Calculated properties

At the PBE level, xenotime-type europium(III) arsenate shows a maximum local magnetic moment of 6.03 μB, a Js of 0.81 T, an abs(P(EF)) of 100 % and a FM stabilisation energy against the most favourable competing order of 23 meV per magnetic atom.

According to r²SCAN+U+rVV10, NiMnSc2O6 (P21/c) (remark: the magnetic order is undecided) has a maximum local magnetic moment of 2.64 μB, a Js of 0.60 T and a FM stabilisation energy against the most favourable competing order of 0.0 meV per magnetic atom.

According to r²SCAN+U, Ni9O10 (P4/m) has a maximum local magnetic moment of 1.71 μB, a Js of 0.00 T, an abs(P(EF)) of 0.0 % and a FM stabilisation energy against the most favourable competing order of -28 meV per magnetic atom.

At the PBE+U level, VO (Immm) shows a maximum local magnetic moment of 2.19 μB, a Js of 0.00 T and a FM stabilisation energy against the most favourable competing order of -280 meV per magnetic atom.

At the r²SCAN level, EuOs4Al2Si2 (I4/mmm) shows a maximum local magnetic moment of 6.58 μB, a Js of 0.48 T, an abs(P(EF)) of 26 % and a FM stabilisation energy against the most favourable competing order of 9 meV per magnetic atom.

According to r²SCAN+U, AgFe5O8 (F-43m) (remark: the magnetic order is undecided) has a maximum local magnetic moment of 3.93 μB, a Js of 1.10 T and a FM stabilisation energy against the most favourable competing order of -106 meV per magnetic atom.

According to r²SCAN, Sr3Fe9O16 (Cm) has a maximum local magnetic moment of 3.84 μB, a Js of 0.45 T and a FM stabilisation energy against the most favourable competing order of -128.2 meV per magnetic atom.

At the r²SCAN level, Sr2GdSbO6 (P21/c) (remark: the magnetic order is undecided) shows a maximum local magnetic moment of 6.84 μB, a Js of 0.00 T and a FM stabilisation energy against the most favourable competing order of 0.0 meV per magnetic atom.

At the r²SCAN level, NaCuFe2O4 (P21) shows a maximum local magnetic moment of 3.50 μB, a Js of 0.00 T and a FM stabilisation energy against the most favourable competing order of -405 meV per magnetic atom.

According to r²SCAN+U, Na2La3Fe3O12 (P1) has a maximum local magnetic moment of 3.56 μB, a Js of 0.54 T, an abs(P(EF)) of 100 % and a FM stabilisation energy against the most favourable competing order of 20 meV per magnetic atom.

At the r²SCAN level, UO (P63/mmc) shows a maximum local magnetic moment of 1.92 μB, a Js of 0.00 T, an abs(P(EF)) of 0.0 % and a FM stabilisation energy against the most favourable competing order of -50 meV per magnetic atom.

At the r²SCAN level, Ca3SiN (Pm-3m) shows a maximum local magnetic moment of 0.33 μB, a Js of 0.06 T, an abs(P(EF)) of 47 % and a FM stabilisation energy against the most favourable competing order of 10 meV per magnetic atom.

At the r²SCAN level, NaMnTe2 (P-3m1) (remark: the magnetic order is undecided) shows a maximum local magnetic moment of 4.16 μB, a Js of 0.43 T, an abs(P(EF)) of 99 % and a FM stabilisation energy against the most favourable competing order of 3 meV per magnetic atom.

According to r²SCAN, LiLa (Pm-3m) has a maximum local magnetic moment of 0.24 μB, a Js of 0.12 T, an abs(P(EF)) of 2 % and a FM stabilisation energy against the most favourable competing order of 9 meV per magnetic atom.

According to r²SCAN+U, silver ferrite (I-4m2) has a maximum local magnetic moment of 3.69 μB, a Js of 0.00 T and a FM stabilisation energy against the most favourable competing order of -274.6 meV per magnetic atom.

According to r²SCAN, SrMn2P2 (I4/mmm) has a maximum local magnetic moment of 3.63 μB, a Js of 0.00 T and a FM stabilisation energy against the most favourable competing order of -465 meV per magnetic atom.